- Zn11Fe2O14 (R3m): LDA+U, by the generalised Bloch theorem spin-spiral period from the generalized Bloch theorem 10 Å